- low-density amorphous InGaZnO4 (5.53 g/cm³), O atom (bonded to 1 In, 1 Ga and 1 Zn at 1.83 to 2.16 Å), defect-free, quenched sample 7: r2SCAN with semicore states (remark: such values missed their lab check; a learned potential made the glass) C_Q(¹⁷O) 3.99 MHz